First-principles data

| crystal | symmetry | case | experimental value | theory | remark | result |
|---|---|---|---|---|---|---|
| triclinic Hf9N10H2 | #2 | - | - | r2SCAN | - | volume 11.0 Å³/atom |
| Mg23GeN16 | P1 | - | - | r2SCANh | - | magnetic moment per atom 0.00 μB per atom |
| cubic LiGa3Te5 | #198 | - | - | r2SCAN+rVV10 | with most of the surface rearranged | mean surface energy of the equilibrium morphology 0.32 J/m²; flatness of the crystal's equilibrium form 1; Wulff shape elongation 1; sphericity of the equilibrium crystal shape 0.95; formation energy at a particle size of 5 nm -0.435 eV/atom |
| Pb3Ge2Se6 | R-3c | (01-12) surface | - | r2SCAN | - | ionisation energy 5.85 eV |
| tetragonal CsLaRu4As4 | #99 | - | - | r2SCAN | the magnetic order is undecided | highest magnetic moment on any atom 0.35 μB; magnetization 0.00 T; magnitude of the spin polarisation P at the Fermi energy 0.00 %; energy gain of the FM state over the most stable alternative spin configuration -2 meV per magnetic atom |
| triclinic Ge5NbOF15 | #1 | - | - | r2SCAN+rVV10 | - | formation energy from the elements -2.56 eV/atom |
| CuSc2GaO5 | P-6m2 | - | - | HSE06 | - | calculated smallest direct gap 4.09 eV; calculated SOC-corrected band gap 3.23 eV |
| monoclinic GeSi4H2I | #12 | - | - | r2SCAN+rVV10 | - | volume 21.5 Å³/atom |
| PbHg6Al8Te20 | P1 | interstitial Ag | - | r2SCAN+rVV10 | - | Ag binding energy (one added atom) -0.03 eV; volume change on inserting one Ag atom 33.9 Å3; net spin moment change of the simulation cell after inserting one silver atom 0.99 μB |
| tetragonal Ba2SrTeO6 | #87 | - | - | r2SCAN+rVV10 | - | calculated density 6.20 g/cm^3; E_hull (compound itself excluded from the hull) -45 meV/atom; E_coh per atom 5.23 eV/atom |
| tetragonal Hf4Os5Si | #123 | - | - | r2SCAN | - | formation energy from the elements -0.64 eV/atom |
| rhombohedral Ba4AgTa3O12 | #166 | - | - | r2SCAN | - | formation energy from the elements -3.05 eV/atom |
| rhombohedral Ca9(HTe)(OH)17 | #160 | - | - | r2SCAN+rVV10 | - | exfoliation energy 13.9 meV/Å² |
| stannite-type Cu2HgSnTe4 | - | - | - | HSEsol | - | calculated band gap 0.43 eV |
| monoclinic In2Al4AsP5 | #8 | - | - | HSE06 | - | calculated band gap 2.39 eV |
| orthorhombic Ba4Nb9HO16 | #65 | - | - | r2SCAN | - | volume 13.4 Å³/atom |
| Ag5Ga4Te9 | C2 | - | - | r2SCAN | - | calculated band gap 0.00 eV |
| tetragonal MoFe6Sb4 | #139 | - | - | r2SCAN | - | calculated density 7.58 g/cm^3; E_hull (compound itself excluded from the hull) 232 meV/atom; E_coh per atom 3.75 eV/atom; DOS at EF 0.46 per eV per atom |
| Mg3Sn3Sb2I12 | P3m1 | - | - | r2SCAN+rVV10 | - | shear modulus 9 GPa; Young's modulus of elasticity 24 GPa |
| triclinic MoZn4In7Sn4Sb15Br | #1 | - | - | HSE06 | - | calculated smallest direct gap 0.56 eV |
| Si2O(BO3)2 | Pnn2 | - | - | r2SCAN+rVV10 | - | volume 12.3 Å³/atom |
| Ga27As25N2 | P1 | - | - | r2SCAN | - | magnetic moment per atom 0.00 μB per atom |
| LiCoO2 | Fd-3m | - | LiCoO2 (layered rhombohedral, R-3m): density = 5.05 g/cm³ | r2SCAN | - | calculated density 5.14 g/cm^3; E_hull (compound itself excluded from the hull) -51 meV/atom; E_coh per atom 4.75 eV/atom |
| tetragonal CaLaRu4Si4 | #123 | - | - | r2SCAN | - | calculated density 6.64 g/cm^3; E_hull (compound itself excluded from the hull) 4 meV/atom; E_coh per atom 5.85 eV/atom; DOS at EF 0.44 per eV per atom |